DFT results

FeCo5 (P2/m), (001) surface, 12.0 Å film by DFT (PBEsol) => mean distance to the nearest neighbour 2.422 Å, distance between the film's outermost nuclei 10.01 Å, shortest distance between two atoms 2.404 Å
InBP2 (R3m), (11-20)-oriented surface, t_film = 3.7 Å by DFT (PBE) => mean distance to the nearest neighbour 2.051 Å, distance between the film's outermost nuclei 2.701 Å, shortest distance between two atoms 1.874 Å
rocksalt PbTe, (001)-oriented surface, t_film = 16.1 Å by DFT (PBEsol) => mean distance to the nearest neighbour 3.114 Å, distance between the film's outermost nuclei 12.88 Å, shortest distance between two atoms 3.050 Å
vacancy-ordered double perovskite Cs2PtBr6, (110)-oriented surface, t_film = 7.5 Å by r2SCAN meta-GGA => mean distance to the nearest neighbour 2.757 Å, distance between the film's outermost nuclei 7.163 Å, shortest distance between two atoms 2.480 Å
B20 PtAl (P213), (001)-oriented surface, t_film = 9.7 Å by r2SCAN meta-GGA => mean distance to the nearest neighbour 2.538 Å, distance between the film's outermost nuclei 7.995 Å, shortest distance between two atoms 2.498 Å
Pd2Zn (Pnma), (010)-oriented surface, t_film = 8.4 Å by DFT (PBE) => mean distance to the nearest neighbour 2.582 Å, distance between the film's outermost nuclei 6.321 Å, shortest distance between two atoms 2.566 Å
zircon-type LaVO4, (110)-oriented surface, t_film = 10.5 Å by r2SCAN meta-GGA => mean distance to the nearest neighbour 1.833 Å, distance between the film's outermost nuclei 9.805 Å, shortest distance between two atoms 1.693 Å
AgCu2Al3 (C2), (100)-oriented surface, t_film = 9.1 Å by DFT (PBEsol) => mean distance to the nearest neighbour 2.600 Å, distance between the film's outermost nuclei 7.250 Å, shortest distance between two atoms 2.565 Å